First-principles data

ScZr2Co in Pnma, (100) surface, 9.2 Å film / hybrid DFT (HSE06) / mean density of states in a window of roughly ±0.2 eV centred on E_F 0.840 states/eV per atom
calcium copper zinc germanide Ca2Cu3ZnGe4 in P-4m2, neutral Cu-site vacancy (4-fold site), 30-atom supercell / DFT (r2SCAN) / avg. 1NN radial relaxation around the defect (+ outward, − inward) 0.023 angstrom / displacement d_max of the most displaced host atom 0.060 angstrom
CaPbHgO2Cl2 in Cm / hybrid DFT (HSE06) / a-axis lattice constant 12.07 angstrom / unit-cell parameter b 3.751 angstrom / c-axis lattice parameter 7.707 angstrom / volumetric mass density 6.185 g cm⁻³ / average distance from each atom to its closest neighbor 2.377 angstrom / mean Pb–neighbor distance (3 nearest neighbors) 2.343 angstrom
rubidium silver chloride Rb2AgCl7 in C2/m, (0 1 0) facet, 6.9 Å slab / DFT (r2SCAN) / surface energy σ 0.14 J m-2
Y2PdGa intermetallic in P4/mmm, (1 1 0) facet, 4.9 Å slab / DFT (r2SCAN) / surface energy σ 1.14 J m-2
Mg4Pd5Cu intermetallic in P4/mmm, Ag replacing Pd (next to 4 Cu, 4 Mg and 6 Pd), substitution level 1/20 / DFT (PBEsol) / mean density of states in a window of roughly ±0.4 eV centred on E_F 0.310 states/eV per atom
barium gold silver phosphide Ba8Au2AgP in P2/m, neutral Au-site vacancy, 24-atom supercell / DFT (PBEsol) / avg. 1NN radial relaxation around the defect (+ outward, − inward) 0.042 angstrom / displacement d_max of the most displaced host atom 0.066 angstrom
MnFeSi in P-62m, Al substituting for Fe, 16.7% Al / rev-vdW-DF2 / mean density of states in a window of roughly ±0.4 eV centred on E_F 0.629 states/eV per atom / spin polarisation in the vicinity of the Fermi level -17.96 % / total spin moment m_s of the cell 24.18 μB / largest single-site spin moment (m_max) 2.789 μB
Ti3PdNi2 intermetallic in P4/mmm, (1 1 0) facet, 7.9 Å slab / DFT (r2SCAN) / electron work function 4.08 eV
Mg2RuGa3 intermetallic in R-3m, Zn replacing Ga, substitution level 1/12 / DFT (LDA) / mean density of states in a window of roughly ±0.4 eV centred on E_F 0.396 states/eV per atom
ordered In0.5Ga0.5Sb in Pmc21, (1 1 0) facet, 7.7 Å slab / GW (G₀W₀@PBEsol) / calculated smallest valence-to-conduction band gap at the same k-point 1.413 eV [measured: bulk In0.5Ga0.5Sb (alloy, F-43m): band gap = 0.43 eV]
IrBi2 intermetallic in C2/m, (0 0 1) facet, 5.8 Å slab / DFT (PBEsol) (remark: doubtful: the cells may differ in a second way, such as a distortion that only some of them made, so their differences needn't come from the stated change) / electron work function 4.15 eV
Mn2FeAs in F-43m, neutral Mn vacancy (next to 4 As and 4 Mn), 32-atom cell, from the pure elements / optB88-vdW (remark: doubtful: it includes the strain energy of another functional's geometry) / formation energy E_f -0.40 eV
TiNbMoAl5 in P4/mmm / hybrid DFT (HSE06) / mean density of states in a window of roughly ±0.4 eV centred on E_F 0.411 states/eV per atom
GaAl2P3 in Cmc21, (010) surface, 10.0 Å film / hybrid DFT (HSE06) / ionization potential 6.02 eV
pyrochlore Y2V2O7, Ta replacing vanadium, substitution level 1/8 / MS0 (remark: doubtful: it includes the strain energy of another functional's geometry) / ΔE_sub -1.29 eV